{"compound": "α-cristobalite SiO2(101) with 4.9 NH2 per nm²", "system": "etch step (*O)3Si(NH2) + HF(g) + H2O(g) → (*O)3SiF + H2O(g) + NH3(g) (HF replacing NH2, with H2O as the proton's relay), 1.63 nm² cell", "method": "HSE06-D3(BJ)//r2SCAN+rVV10", "remark": "r2SCAN+rVV10 missed its lab check on barriers; the surface is metastable, as it has a lower form", "activation barrier (from the adsorbed state) [eV]": 0.86, "transition-state energy (relative to the separated reactants) [eV]": -0.42, "reverse barrier (from the adsorbed products) [eV]": 1.04, "overall barrier (largest rise from any state to a later one, desorption included) [eV]": 0.86}